Relaxed structures from a DFT study of N2 adsorbed on Ru(0001) precovered with 1.3 dmbd per nm²

They can include metastable forms and reference structures, such as a clean host or a free molecule. Learned potentials proposed many of the starting structures, and made any amorphous part.

A slab (C12H20N2Ru100), relaxed in rev-vdW-DF2 with the first 50 atoms held:
134
Lattice="13.5531 0 0 -6.7765 11.7373 0 0 0 25" pbc="T T F"
Ru 0 1.565 6
Ru 2.711 1.565 6
Ru 5.421 1.565 6
Ru 8.132 1.565 6
Ru 10.842 1.565 6
Ru -1.355 3.912 6
Ru 1.355 3.912 6
Ru 4.066 3.912 6
Ru 6.777 3.912 6
Ru 9.487 3.912 6
Ru -2.711 6.26 6
Ru 0 6.26 6
Ru 2.711 6.26 6
Ru 5.421 6.26 6
Ru 8.132 6.26 6
Ru -4.066 8.607 6
Ru -1.355 8.607 6
Ru 1.355 8.607 6
Ru 4.066 8.607 6
Ru 6.776 8.607 6
Ru -5.421 10.955 6
Ru -2.711 10.955 6
Ru 0 10.955 6
Ru 2.711 10.955 6
Ru 5.421 10.955 6
Ru 1.355 0.782 8.138
Ru 4.066 0.782 8.138
Ru 6.777 0.782 8.138
Ru 9.487 0.782 8.138
Ru 12.198 0.782 8.138
Ru 0 3.13 8.138
Ru 2.711 3.13 8.138
Ru 5.421 3.13 8.138
Ru 8.132 3.13 8.138
Ru 10.843 3.13 8.138
Ru -1.355 5.477 8.138
Ru 1.355 5.477 8.138
Ru 4.066 5.477 8.138
Ru 6.777 5.477 8.138
Ru 9.487 5.477 8.138
Ru -2.711 7.825 8.138
Ru 0 7.825 8.138
Ru 2.711 7.825 8.138
Ru 5.421 7.825 8.138
Ru 8.132 7.825 8.138
Ru -4.066 10.172 8.138
Ru -1.355 10.172 8.138
Ru 1.355 10.172 8.138
Ru 4.066 10.172 8.138
Ru 6.777 10.172 8.138
Ru 2.695 1.57 10.247
Ru 10.845 1.561 10.237
Ru -0.003 10.949 10.233
Ru 0 1.569 10.282
Ru 5.432 1.559 10.278
Ru 8.126 1.566 10.275
Ru -1.37 3.905 10.284
Ru 1.36 3.917 10.27
Ru 4.069 3.916 10.273
Ru 6.786 3.916 10.273
Ru 9.488 3.906 10.278
Ru -2.717 6.274 10.269
Ru 0.005 6.258 10.265
Ru 2.703 6.265 10.277
Ru 5.426 6.262 10.268
Ru 8.126 6.26 10.283
Ru -4.061 8.61 10.284
Ru -1.363 8.598 10.271
Ru 1.358 8.616 10.273
Ru 4.067 8.602 10.278
Ru 6.78 8.61 10.275
Ru 5.429 10.941 10.27
Ru -5.416 10.962 10.273
Ru -2.71 10.964 10.283
Ru 2.705 10.958 10.28
Ru 12.223 0.745 12.343
Ru 1.358 0.757 12.331
Ru 9.483 0.785 12.343
Ru 2.713 3.135 12.332
Ru 8.122 3.162 12.332
Ru -1.368 5.494 12.334
Ru 1.4 5.467 12.333
Ru 4.067 5.518 12.33
Ru 6.785 5.483 12.338
Ru 9.464 5.489 12.335
Ru -2.738 7.83 12.336
Ru 2.736 7.829 12.331
Ru 5.426 7.825 12.339
Ru 8.142 7.826 12.34
Ru 4.067 10.135 12.328
Ru -4.091 10.176 12.339
Ru -1.386 10.153 12.336
Ru 1.403 10.186 12.334
Ru 6.79 10.17 12.335
Ru 4.071 0.811 12.437
Ru 10.819 3.109 12.441
Ru -0.019 3.155 12.447
Ru 5.415 3.175 12.351
Ru 0.019 7.823 12.45
Ru 6.799 0.761 12.455
C 11.03 1.634 14.096
C 4.279 2.273 14.131
C -0.235 11.058 14.128
H 11.889 0.867 14.233
C -0.251 4.576 14.152
H -1.1 10.3 14.233
H 5.134 3.038 14.261
H -1.108 5.339 14.25
N 0.041 7.817 14.389
C 6.149 0.665 14.519
C 4.665 0.918 14.506
C 11.412 2.983 14.506
C -0.656 3.231 14.523
H 10.127 1.192 14.569
H 3.382 2.701 14.619
H 0.646 4.998 14.641
H 0.66 10.622 14.612
H 2.748 0.395 15.377
H 0.085 1.389 15.428
H 6.912 2.489 15.44
H 9.499 3.481 15.397
C 3.817 0.179 15.522
H 8.028 1.107 15.502
C 0.167 2.479 15.548
H 1.231 2.748 15.471
C 10.567 3.705 15.535
H 10.685 4.798 15.467
N 0.046 7.813 15.516
H -2.831 10.826 15.451
C 6.97 1.396 15.561
H 4.098 0.488 16.547
H 6.604 1.147 16.575
H -0.175 2.736 16.569
H 10.86 3.396 16.556

A slab (C12H20N2Ru100), relaxed in rev-vdW-DF2 with the first 50 atoms held:
134
Lattice="13.5531 0 0 -6.7765 11.7373 0 0 0 25" pbc="T T F"
Ru 0 1.565 6
Ru 2.711 1.565 6
Ru 5.421 1.565 6
Ru 8.132 1.565 6
Ru 10.842 1.565 6
Ru -1.355 3.912 6
Ru 1.355 3.912 6
Ru 4.066 3.912 6
Ru 6.777 3.912 6
Ru 9.487 3.912 6
Ru -2.711 6.26 6
Ru 0 6.26 6
Ru 2.711 6.26 6
Ru 5.421 6.26 6
Ru 8.132 6.26 6
Ru -4.066 8.607 6
Ru -1.355 8.607 6
Ru 1.355 8.607 6
Ru 4.066 8.607 6
Ru 6.776 8.607 6
Ru -5.421 10.955 6
Ru -2.711 10.955 6
Ru 0 10.955 6
Ru 2.711 10.955 6
Ru 5.421 10.955 6
Ru 1.355 0.782 8.138
Ru 4.066 0.782 8.138
Ru 6.777 0.782 8.138
Ru 9.487 0.782 8.138
Ru 12.198 0.782 8.138
Ru 0 3.13 8.138
Ru 2.711 3.13 8.138
Ru 5.421 3.13 8.138
Ru 8.132 3.13 8.138
Ru 10.843 3.13 8.138
Ru -1.355 5.477 8.138
Ru 1.355 5.477 8.138
Ru 4.066 5.477 8.138
Ru 6.777 5.477 8.138
Ru 9.487 5.477 8.138
Ru -2.711 7.825 8.138
Ru 0 7.825 8.138
Ru 2.711 7.825 8.138
Ru 5.421 7.825 8.138
Ru 8.132 7.825 8.138
Ru -4.066 10.172 8.138
Ru -1.355 10.172 8.138
Ru 1.355 10.172 8.138
Ru 4.066 10.172 8.138
Ru 6.777 10.172 8.138
Ru 1.355 3.91 10.23
Ru 8.134 6.262 10.235
Ru 4.055 8.617 10.243
Ru 0.002 1.579 10.277
Ru 2.703 1.56 10.282
Ru 5.424 1.565 10.289
Ru 8.132 1.551 10.274
Ru 10.828 1.571 10.276
Ru -1.351 3.906 10.27
Ru 4.081 3.903 10.272
Ru 6.774 3.916 10.274
Ru 9.487 3.919 10.285
Ru -2.716 6.255 10.28
Ru -0.005 6.26 10.28
Ru 2.702 6.261 10.281
Ru 5.437 6.257 10.281
Ru -4.059 8.617 10.272
Ru -1.347 8.609 10.271
Ru 1.352 8.611 10.278
Ru 6.774 8.604 10.293
Ru 5.415 10.94 10.28
Ru -5.421 10.95 10.253
Ru -2.721 10.954 10.283
Ru -0.004 10.956 10.268
Ru 2.707 10.957 10.265
Ru 4.084 0.772 12.338
Ru 6.754 0.806 12.335
Ru 9.499 0.797 12.333
Ru 12.165 0.751 12.347
Ru 2.75 3.121 12.341
Ru 5.427 3.099 12.334
Ru 8.141 3.092 12.336
Ru 10.814 3.135 12.332
Ru -1.386 5.494 12.33
Ru 1.314 5.488 12.344
Ru 4.054 5.482 12.335
Ru -2.67 7.845 12.333
Ru -0.008 7.794 12.33
Ru 2.695 7.811 12.32
Ru 8.156 7.857 12.348
Ru -4.036 10.158 12.335
Ru -1.39 10.178 12.331
Ru 4.067 10.171 12.32
Ru 6.766 10.16 12.336
Ru 1.318 0.777 12.445
Ru 0.005 3.155 12.441
Ru 6.804 5.462 12.435
Ru 9.511 5.451 12.357
Ru 5.403 7.809 12.461
Ru 1.351 10.176 12.463
C 1.376 3.71 14.097
C 7.984 6.37 14.084
C -0.029 0.266 14.153
H 2.471 3.352 14.227
H 4.068 5.74 14.25
C 4.295 6.87 14.158
H 8.224 7.499 14.223
H 12.429 0.614 14.263
N 1.381 10.154 14.417
C 0.937 1.289 14.519
C 0.407 2.7 14.508
C 6.627 6.031 14.504
C 5.666 7.193 14.525
H 1.293 4.714 14.569
H 8.816 5.8 14.555
H 6.84 11.018 14.644
H 3.482 7.423 14.663
H 2.89 1.59 15.443
H -0.969 4.111 15.41
H 7.171 4.135 15.406
H 5.171 9.094 15.446
H -4.432 11.64 15.413
C 2.006 0.942 15.535
H 12.014 2.431 15.45
C -0.645 3.067 15.534
H 5.432 4.48 15.459
C 6.431 4.938 15.535
H 6.907 8.693 15.501
N 1.416 10.124 15.54
C 5.893 8.271 15.565
H 1.605 1.058 16.561
H -0.238 2.947 16.556
H 6.537 5.351 16.556
H 5.768 7.85 16.581

A slab (C12H20N2Ru100), relaxed in rev-vdW-DF2 with the first 50 atoms held:
134
Lattice="13.5531 0 0 -6.7765 11.7373 0 0 0 25" pbc="T T F"
Ru 0 1.565 6
Ru 2.711 1.565 6
Ru 5.421 1.565 6
Ru 8.132 1.565 6
Ru 10.842 1.565 6
Ru -1.355 3.912 6
Ru 1.355 3.912 6
Ru 4.066 3.912 6
Ru 6.777 3.912 6
Ru 9.487 3.912 6
Ru -2.711 6.26 6
Ru 0 6.26 6
Ru 2.711 6.26 6
Ru 5.421 6.26 6
Ru 8.132 6.26 6
Ru -4.066 8.607 6
Ru -1.355 8.607 6
Ru 1.355 8.607 6
Ru 4.066 8.607 6
Ru 6.776 8.607 6
Ru -5.421 10.955 6
Ru -2.711 10.955 6
Ru 0 10.955 6
Ru 2.711 10.955 6
Ru 5.421 10.955 6
Ru 1.355 0.782 8.138
Ru 4.066 0.782 8.138
Ru 6.777 0.782 8.138
Ru 9.487 0.782 8.138
Ru 12.198 0.782 8.138
Ru 0 3.13 8.138
Ru 2.711 3.13 8.138
Ru 5.421 3.13 8.138
Ru 8.132 3.13 8.138
Ru 10.843 3.13 8.138
Ru -1.355 5.477 8.138
Ru 1.355 5.477 8.138
Ru 4.066 5.477 8.138
Ru 6.777 5.477 8.138
Ru 9.487 5.477 8.138
Ru -2.711 7.825 8.138
Ru 0 7.825 8.138
Ru 2.711 7.825 8.138
Ru 5.421 7.825 8.138
Ru 8.132 7.825 8.138
Ru -4.066 10.172 8.138
Ru -1.355 10.172 8.138
Ru 1.355 10.172 8.138
Ru 4.066 10.172 8.138
Ru 6.777 10.172 8.138
Ru -0.004 1.56 10.237
Ru 0 10.951 10.234
Ru 2.699 1.566 10.252
Ru 5.432 1.558 10.278
Ru 8.129 1.57 10.268
Ru 10.844 1.571 10.283
Ru -1.345 3.905 10.284
Ru 1.349 3.915 10.294
Ru 4.068 3.914 10.274
Ru 6.784 3.916 10.274
Ru 9.476 3.908 10.257
Ru -2.714 6.273 10.268
Ru 0.016 6.257 10.269
Ru 2.702 6.264 10.274
Ru 5.426 6.263 10.268
Ru 8.122 6.262 10.286
Ru -4.065 8.61 10.281
Ru -1.359 8.597 10.269
Ru 1.356 8.616 10.278
Ru 4.068 8.606 10.281
Ru 6.78 8.608 10.277
Ru 5.418 10.941 10.271
Ru -5.417 10.961 10.274
Ru -2.709 10.961 10.28
Ru 2.706 10.957 10.278
Ru 12.183 0.748 12.347
Ru 1.357 0.76 12.34
Ru 9.486 0.792 12.33
Ru 8.129 3.129 12.331
Ru 2.719 3.162 12.332
Ru -1.376 5.498 12.327
Ru 1.397 5.466 12.331
Ru 4.058 5.515 12.33
Ru 6.772 5.486 12.338
Ru 9.456 5.487 12.341
Ru 2.74 7.826 12.331
Ru 5.422 7.824 12.34
Ru 8.147 7.832 12.34
Ru -2.745 7.858 12.329
Ru -1.384 10.15 12.333
Ru 6.789 10.139 12.332
Ru -4.092 10.175 12.332
Ru 1.4 10.19 12.344
Ru 4.068 10.171 12.334
Ru 4.078 0.807 12.437
Ru 0.018 3.106 12.447
Ru 5.423 3.172 12.353
Ru 10.848 3.153 12.446
Ru 6.806 0.764 12.455
Ru 0.018 7.798 12.456
C -0.204 1.669 14.118
C 4.295 2.254 14.142
C -2.487 4.608 14.137
C -0.222 11.036 14.113
H 12.496 0.897 14.244
H -1.637 5.378 14.243
H -1.089 10.278 14.225
H 5.149 3.02 14.268
N 0.042 7.781 14.399
C 6.167 0.642 14.517
C 4.683 0.898 14.507
C -0.594 3.017 14.513
C 11.474 3.265 14.519
H 0.699 1.237 14.597
H 3.399 2.678 14.634
H 10.166 5.029 14.625
H 0.673 10.596 14.598
H 2.776 0.383 15.406
H 10.733 1.436 15.446
H 1.305 3.516 15.437
H -2.82 10.799 15.434
C 3.844 0.152 15.525
H 8.049 1.06 15.494
H 6.935 2.447 15.466
C 10.646 2.528 15.549
H 9.584 2.792 15.454
C 0.237 3.753 15.544
H 0.132 4.844 15.459
N 0.041 7.793 15.526
C 6.992 1.352 15.568
H 4.148 0.441 16.549
H 6.629 1.085 16.579
H 10.98 2.801 16.568
H -0.081 3.466 16.565

A slab (C12H20N2Ru100), relaxed in rev-vdW-DF2 with the first 50 atoms held:
134
Lattice="13.5531 0 0 -6.7765 11.7373 0 0 0 25" pbc="T T F"
Ru 0 1.565 6
Ru 2.711 1.565 6
Ru 5.421 1.565 6
Ru 8.132 1.565 6
Ru 10.842 1.565 6
Ru -1.355 3.912 6
Ru 1.355 3.912 6
Ru 4.066 3.912 6
Ru 6.777 3.912 6
Ru 9.487 3.912 6
Ru -2.711 6.26 6
Ru 0 6.26 6
Ru 2.711 6.26 6
Ru 5.421 6.26 6
Ru 8.132 6.26 6
Ru -4.066 8.607 6
Ru -1.355 8.607 6
Ru 1.355 8.607 6
Ru 4.066 8.607 6
Ru 6.776 8.607 6
Ru -5.421 10.955 6
Ru -2.711 10.955 6
Ru 0 10.955 6
Ru 2.711 10.955 6
Ru 5.421 10.955 6
Ru 1.355 0.782 8.138
Ru 4.066 0.782 8.138
Ru 6.777 0.782 8.138
Ru 9.487 0.782 8.138
Ru 12.198 0.782 8.138
Ru 0 3.13 8.138
Ru 2.711 3.13 8.138
Ru 5.421 3.13 8.138
Ru 8.132 3.13 8.138
Ru 10.843 3.13 8.138
Ru -1.355 5.477 8.138
Ru 1.355 5.477 8.138
Ru 4.066 5.477 8.138
Ru 6.777 5.477 8.138
Ru 9.487 5.477 8.138
Ru -2.711 7.825 8.138
Ru 0 7.825 8.138
Ru 2.711 7.825 8.138
Ru 5.421 7.825 8.138
Ru 8.132 7.825 8.138
Ru -4.066 10.172 8.138
Ru -1.355 10.172 8.138
Ru 1.355 10.172 8.138
Ru 4.066 10.172 8.138
Ru 6.777 10.172 8.138
Ru 2.705 10.95 10.235
Ru 0.002 1.568 10.271
Ru 2.707 1.57 10.268
Ru 5.414 1.565 10.254
Ru 8.14 1.558 10.28
Ru 10.838 1.562 10.277
Ru -1.351 3.914 10.288
Ru 1.356 3.907 10.265
Ru 4.058 3.914 10.288
Ru 6.772 3.92 10.271
Ru 9.497 3.915 10.281
Ru -2.716 6.267 10.274
Ru -0.005 6.269 10.271
Ru 2.715 6.261 10.274
Ru 5.422 6.263 10.268
Ru 8.137 6.262 10.257
Ru -4.072 8.603 10.274
Ru -1.354 8.605 10.271
Ru 1.351 8.595 10.275
Ru 4.065 8.607 10.281
Ru 6.786 8.601 10.284
Ru -5.43 10.959 10.269
Ru -2.706 10.975 10.264
Ru 0.003 10.959 10.291
Ru 5.425 10.957 10.278
Ru 4.079 0.813 12.324
Ru 12.204 0.801 12.329
Ru 2.718 3.149 12.333
Ru 10.871 3.141 12.332
Ru -0.02 3.153 12.334
Ru 5.402 3.152 12.338
Ru 8.119 3.168 12.343
Ru 9.495 5.448 12.334
Ru -1.335 5.459 12.331
Ru 1.351 5.48 12.337
Ru 4.072 5.479 12.339
Ru 6.74 5.499 12.317
Ru 0.04 7.802 12.332
Ru 2.713 7.782 12.335
Ru 5.4 7.829 12.332
Ru -4.032 10.206 12.318
Ru -1.356 10.193 12.343
Ru 6.735 10.168 12.32
Ru 9.517 0.763 12.434
Ru -2.71 7.85 12.412
Ru 8.106 7.822 12.438
Ru 1.344 10.134 12.352
Ru 4.098 10.17 12.353
Ru 1.356 0.788 12.469
Ru 6.783 0.805 12.456
C 7.031 2.24 14.15
C -2.846 9.305 14.131
C 2.536 11.034 14.092
H 7.886 3.011 14.249
H 1.678 10.262 14.23
H -3.727 9.998 14.315
N 1.361 0.752 14.421
C 8.926 0.644 14.503
C 7.44 0.895 14.523
H 6.136 2.659 14.647
H 9.641 5.223 14.623
C 9.145 7.379 14.618
C -3.043 7.916 14.551
C 7.969 8.193 14.601
H -1.944 9.792 14.555
H 3.445 10.601 14.564
H 8.044 9.26 14.831
H 7.061 7.732 15
H 7.954 5.631 15.088
C 8.997 5.97 15.146
H -0.986 7.723 15.18
H -1.886 6.202 15.265
H 5.55 0.368 15.449
H 10.841 1.127 15.4
H 9.672 2.46 15.446
C -1.97 7.289 15.415
N 1.377 0.705 15.544
C 9.776 1.367 15.528
H 0 10.812 15.519
C 6.625 0.164 15.57
H 9.318 5.935 16.205
H -2.183 7.473 16.486
H 6.924 0.495 16.582
H 9.473 1.074 16.552
